Crystal	Space group	System	Method	Remark	Result	experimental value
rhombohedral CuCrS2	R3m	neutral hydrogen at an interstitial site, relative to the pure elements, supercell of 28 atoms	r2SCAN+rVV10	-	defect formation energy 0.99 eV	-
zuktamrurite (FeP2)	-	(010) facet, t_film = 16.8 Å	LDA	doubtful: it includes the strain energy of another functional's geometry	surface energy 2.25 J/m2	-
monoclinic YTaO4	P21	-	GGA-PBEsol	-	lattice constant a 5.134 Å; lattice constant b 5.180 Å; lattice constant c 5.338 Å; density 7.880 g/cm³; mean distance to the nearest neighbour 2.037 Å; β of the conventional cell 97.60 °	YTaO4 (phase not stated): density = 7.5 g/cm³ (Nb-activated phosphor)
orthorhombic HfPdSi (001)	Pnma	t_film = 11.4 Å	HSE03	doubtful: the step to a band edge, which was taken from another method's bands, may not hold here	calculated band gap 0.00 eV	-